First-principles data

vapour-phase ligand metathesis SiH2(CH3)(N(CH3)2) + SiH4 → SiH3N(CH3)2 + SiH3CH3 by ωB97X-D3(BJ) → first reactant's reacting Si–C bond length 1.87 Å, Mayer bond order in reactant 1 of the Si–C bond involved in the reaction 1.10, Hirshfeld atomic charge on silicon in reactant 1 0.36 e, bond distance d(Si–H) (reactant 2, reacting bond) 1.48 Å, Si–H Mayer bond order in the second reactant (reacting bond) 0.96, Hirshfeld charge of the silicon atom in the second reactant 0.29 e
the transition state of the gas-phase protolysis SiCl(CH3)2(OCH3) + CH3OH → SiCl(CH3)(OCH3)2 + CH4, singlet path by ωB97X-D3(BJ) → bond-breaking Si···C distance 2.16 Å, MBO of the breaking Si–C bond 0.73, bond-breaking H···O distance 1.13 Å, MBO of the breaking H–O bond 0.52, Si···O separation in the nascent bond 1.80 Å, Mayer bond order of the forming Si-O bond 0.73
SiI3CH3 + HI → SiI4 + CH4 (gas-phase protonolysis) by ωB97X-D3(BJ) → first reactant's reacting Si–C bond length 1.85 Å, Mayer bond order in reactant 1 of the Si–C bond involved in the reaction 1.20, Hirshfeld atomic charge on silicon in reactant 1 0.23 e, bond distance d(H–I) (reactant 2, reacting bond) 1.61 Å, H–I Mayer bond order in the second reactant (reacting bond) 0.99
transition state of the gas-phase protolysis SiCl2(CH3)(N(CH3)2) + HCl → SiCl3N(CH3)2 + CH4, singlet PES by ωB97X-D3(BJ) → bond-breaking Si···C distance 2.17 Å, MBO of the breaking Si–C bond 0.61, bond-breaking H···Cl distance 1.74 Å, MBO of the breaking H–Cl bond 0.31, Si···Cl separation in the nascent bond 2.60 Å, Mayer bond order of the forming Si-Cl bond 0.52